First-principles data

| crystal | symmetry | case | method | remark | result |
|---|---|---|---|---|---|
| Σ59 (7-13)[11-2] symmetric tilt grain boundary in rock-salt HfN | - | - | DFT (r2SCAN) | not checked against measurements | work of separation 2.46 J m-2 |
| electron-induced dipolar dissociation of gaseous LuI$_{2}$ into I⁻ and LuI⁺ | - | - | CCSD(T)//ωB97X-D3(BJ) | not checked against measurements | thermodynamic threshold energy at 0 K 7.04 eV |
| hydroxylated monoclinic HfO$_{2}$($\bar{1}$11) with 2.3 terminal and 2.3 bridging OH per nm², after adsorption of 4.6 HCl per nm² | - | reaction HCl(g) → HCl(surface, split or whole), lateral cell area of 1.31 nm² | HSE06//r2SCAN+rVV10 | not checked against measurements | average reaction energy from zero to this coverage -1.32 eV; ΔE$_{r}$ averaged over the coverage interval starting at 3.1 nm⁻² and ending at this coverage -0.93 eV |
| SrPtSi | P2$_{1}$3 | structure optimized with r2SCAN | DFT (PBEsol) | - | average Fermi velocity 5.85 ×10⁵ m/s |
| ZrAl$_{3}$ | I4/mmm | (112) face, outer planes as cut: Al2/Zr/Al/Al2 at depths of 0.0/0.6/0.7/1.3 Å, axes: 4.0 × 4.0 × 17.3 Å | rev-vdW-DF2 | not checked against measurements | E$_{surf}$ (at mid-range chemical potentials) 1.49 J m-2; E$_{surf}$ (Al-poor limit) 1.54 J m-2; E$_{surf}$ (Al-rich limit) 1.43 J m-2 |
| hydrogen-covered Si(001)-(2×1) surface, apart from the reaction site, with one gallium atom in the nearest equivalent top-layer site that has no bond to the reaction site | - | reaction SiH2Cl2(g) → SiH2Cl* + Cl* (dissociative adsorption) at the two atoms of one dimer (bare Si and bare Si), Ga with no H attached, in-plane cell area 2.36 nm2 | HSE06-D3(BJ)//r2SCAN+rVV10 with a ωB97M-V cluster correction | not checked against measurements | binding energy before reaction (negative if bound) -0.61 eV; reaction energy ΔE, separated reactants → product -2.51 eV |
| gas-phase reaction AsH2(NCO) → AsH + HNCO | - | - | transition-state theory on PBE0-D3(BJ) | not checked against measurements; the products need a change of spin | log10 k$_{uni}$ (s⁻¹) in the high-pressure limit at 200 °C -9.5; log10 k$_{uni}$ (s⁻¹) in the high-pressure limit at 300 °C -5.5; log10 k$_{uni}$ (s⁻¹) in the high-pressure limit at 400 °C -2.6 |
| the reaction CH3CH2OH* → CH2CH2OH* + H* on Ru(0001) precovered with 1.3 PhEt per nm² | - | 1.59 nm² cell, PhEt: ethylbenzene | harmonic transition-state theory on r2SCAN+rVV10//rev-vdW-DF2 | the same calculation in rev-vdW-DF2 missed its lab check on clean surfaces' barriers | log10 of the forward rate constant in s⁻¹ at 200 °C 5.5; log10 of the forward rate constant in s⁻¹ at 300 °C 6.7; log10 of the forward rate constant in s⁻¹ at 400 °C 7.5; log10 of the reverse reaction rate per site in s⁻¹ at unit coverages and 300 °C 5.0 |
| SiBCN glass (H atomic fraction 8%, model stoichiometry Si$_{28}$B$_{24}$N$_{54}$C$_{8}$H$_{10}$) | - | reaction B-C + HF → B-F + H-C of one molecule with one B-C bond, attack on B bonded to 2 N and 1 C, at one 1.55 Å bond chosen for a low-energy TS, the leaving C linked to 3 B and 1 Si with angles of 93°, 99° and 105° to that bond | rev-vdW-DF2 on r2SCAN+rVV10 geometries | the same calculation in r2SCAN+rVV10 missed its lab check on reaction energies; the glass is a bond-switching model; this glass's gap and easiest reactions may be those of defects | reaction energy relative to the gas-phase molecule and the pristine glass (negative = exothermic) -0.47 eV |
| polar Pca2₁ ZrO$_{2}$ containing Co on 3.12% of cation sites together with compensating O-site vacancies on 1.56% of O sites | - | σ = 0, Zr$_{31}$CoO$_{63}$ SQS (one configuration), lowest path found for P reversal of 32 f.u., no constraint on the path | HSE06 on r2SCAN+rVV10 geometries | not checked against measurements | ferroelectric switching energy barrier 28.6 meV per formula unit |
| O(2×1)/Mo(110) with threefold-hollow adsorption at θ_O = 0.5 | - | surface O atom (bonded to 3 Mo, and to Si of the adsorbate; 0.3 Å above the adsorbate-free surface's top heavy atom) beside the adsorbed product of the step SiMe3(NMe2) → SiMe3* + NMe2*, 0.89 nm⁻² coverage | RPBE ΔSCF on r2SCAN+rVV10 geometries | its lab check passed, but had no case like this; the product may have lower forms | O 1s binding energy (referenced to the Fermi level, calibrated to one measured line) 531.36 eV |
| Ge | - | (P$_{\mathrm{Ge}}$–H$_{\mathrm{i}}$) defect complex, at the measured lattice, charge 0, C3v symmetry, atom: the defect's H, with 1 Ge as neighbours | DFT (r2SCAN) | the structure may be metastable in r2SCAN | highest local vibrational mode (LVM) frequency with only this atom allowed to move 1756 1/cm; second-highest vibrational wavenumber from the single-atom partial Hessian (all other atoms frozen) 770 1/cm; ν̃_E (softest axis, all other atoms fixed) 769 1/cm |
| MoSi2 | - | step along [3-31] on the (110) surface, C11b structure, unreconstructed, one layer high, from the vicinal (2 1 -3) surface with terraces 3.4 Å wide | r2SCAN+rVV10 on rescaled PBEsol geometries | such dipoles came out smaller than the few measured ones | step-edge dipole p$_{step}$ per unit cell along the step (positive if the work function drops) -0.061 D |
| ZnInGaO$_{4}$ | R3m | Se$_{\mathrm{O}}$, ordered cell, site: O (nearest neighbors 1 Ga, 3 Zn), charge state: 0 | DFT (r2SCAN) | - | d_Se–Zn (3 nearest Zn) 2.33 Å; radial force constant k$_{r}$ between Se and each of its 3 nearest Zn neighbours 7.0 eV/Å²; d(Se–Ga) to the closest Ga atom 2.37 Å; radial force constant of the shortest Se–Ga pair 7.4 eV/Å² |
| perovskite SrTiO3 with 3 Ba for Sr in 4 formula units | - | lowest arrangement found, (110) film at +2% biaxial strain, space group Pm | r2SCAN+rVV10 | not checked against measurements; for one orientation of the dopants | ECoN(Sr) 11.5; maximum Sr displacement from the ideal position 0.18 Å; mean distance between titanium and its coordinating neighbours 1.942 Å; minimum Ti bond distance d$_{min}$ 1.845 Å; ECoN(Ti) 4.9; maximum Ti displacement from the ideal position 0.23 Å |
| pristine Rh(111) | - | surface Rh atom (bonded to 9 Rh, and to Cl of the adsorbate; level with the adsorbate-free surface's top heavy atom; one of 4 alike) beside reacted SiMe2Cl2 (split into C2H6ClSi (on Rh) and Cl (on Rh)), 1.01 nm⁻² coverage | PBEsol ΔSCF on r2SCAN+rVV10 geometries | its lab check passed, but had no case like this; other products may be lower | Rh 3d5/2 binding energy (referenced to the Fermi level, calibrated to one measured line) 306.89 eV; E$_{B}$(Rh 3d5/2) − E$_{B}$(substrate Rh 3d5/2) -0.32 eV |
| PtAl | P213 | Al vacancy | r2SCAN + dilute-defect thermodynamics with r2SCAN vibrations | this method missed its lab check on diffusion in compounds | log₁₀ of the thermal-equilibrium defect concentration per lattice site at 400 °C at exact stoichiometry -12.1; log10 c$_{eq}$ (per lattice site) at 400 °C, Al-rich by 0.2 at.% -18.8; log10 c$_{eq}$ (per lattice site) at 400 °C, Pt-rich by 0.2 at.% -7.8 |
| Si_Mo in free-standing monolayer MoSi$_{2}$N$_{4}$ | - | - | dielectric-dependent range-separated hybrid r2SCAN | - | equilibrium charge state at midgap -1 e; maximum stable defect charge q$_{max}$ 1 e; lowest stable charge state -2 e |
| α-AlF3(01-12) at its fivefold site | - | reaction Al(CH3CN)* + 3 F* → Al vacancy + AlF3(CH3CN)(g) at a top Al atom (originally bonded to 5 F), 1.92 nm² cell | r2SCAN+rVV10 | not checked against measurements | energy to desorb the etch product 6.18 eV |
| alpha-quartz SiO2 | P3221 | As on Si's site next to F on O's site, charge +1, spin 1/2, about C1 symmetry, nucleus: O with 1 Si at 1.66 Å and 1 As at 1.72 Å, 1.72 Å from the atom with the most spin | r2SCAN on HSE06 geometries | this charge is never the stable one; in a test radical the isotropic part was over 25% off the all-electron value | ¹⁷O isotropic hyperfine coupling constant -30.1 MHz; ¹⁷O axial hyperfine parameter b with A∥ = a + 2b -26.0 MHz |
| 2×1-reconstructed Si(100) slab with both atoms of every dimer singly Cl-terminated | - | N atom (bonded to H and 2 C) of intact adsorbed imidazole, 0.85 nm⁻² coverage | r2SCAN ΔSCF on r2SCAN+rVV10 geometries | not checked against measurements; a bond of the surface opens | initial-state part of the N 1s shift (relative to N bonded to H and 2 C in gaseous imidazole) 2.57 eV |
| gaseous InFBr | - | name: bromofluoroindium | r2SCAN-D4//ωB97X-D3(BJ) | not checked against measurements | vertical IE 9.34 eV; AIE 8.43 eV; E(neutral) − E(anion) with both at the neutral equilibrium geometry 2.60 eV; adiabatic electron affinity 3.13 eV; first VDE of the corresponding monoanion 3.44 eV |
| aqueous conversion of [Sr(NO3)(H2O)8]⁺ (capped square antiprismatic, singlet, ligand bound by 1 O) to [Sr(NO3)(H2O)6]⁺ (dodecahedral, singlet, ligand bound by 2 O) | - | balanced by liquid water; ligand, in any protonation state: nitrate | r2SCAN-D4/SMD//B3LYP-D4 with no outer waters | not checked against measurements | standard Gibbs energy change at 25 °C -9.3 kJ/mol |
| [Ni(HO$_{2}$)(OH)(H$_{2}$O)$_{4}$] species in an aqueous medium | - | octahedral, triplet, ligand bound by 1 O, protonated at O; ligand, in any protonation state: peroxide | ωB97M-V/SMD//B3LYP-D4 with no outer waters | - | Wiberg bond index (WBI) for Ni–O(ligand) 0.26; Ni-OH bond order (Wiberg) 0.25; lowest Ni–OH2 Wiberg bond index 0.13; WBI_max(Ni–OH₂) 0.14 |